Calculated properties

Formula	Symmetry	Theory	Result
MgCr(CO3)2	C2	r2SCAN+U+rVV10	average volume per atom 9.6 Å³ per atom
Ge2SiP4	C2/m	r2SCAN+rVV10	magnetization M 0.00 μB/atom
(0001)-oriented Sc3Ru4Zn5 surface	P-3m1	r2SCAN	surface energy γ 1.57 J/m²
dimanganese silicate	Fddd	r2SCAN	calculated min. direct gap 2.24 eV